Simulation summary

Task: estimate the PBEsol+SOC result for Re substituting for Mg in chalcopyrite MgSiP2 [I-42d] (10% Re).
Answer: M_tot per cell 0.976 μ_B, largest single-site spin moment (m_max) 0.390 μ_B and magnitude of the largest atomic orbital magnetic moment 0.004 μ_B